Compound	Symmetry	Theory	Modulus of rigidity (G) [GPa]	Modulus of elasticity in tension [GPa]
Al$_2$GaFeO$_6$	R3	r2SCAN+U	126	322
SnCs$_2$Br$_2$F$_2$	Pnma	r2SCAN	5	13